Computed values

When the neutral Mn(Ge) defect in Mn6Ge2P (space group P-62m) (27-atom cell, from the pure elements) is calculated with r²SCAN, the defect formation energy is 2.41 eV.
When the (0001) facet of NbRu3 (space group P63/mmc) (8.7 Å film) is calculated with r²SCAN, the density of states within about 0.2 eV of the Fermi level is 0.919 states/eV per atom.